A vanadium-for-magnesium substitution in rock-salt magnesia was studied in r²SCAN, where its local moment on the V atom (charge 0, in its PAW sphere) equals 2.60 μB.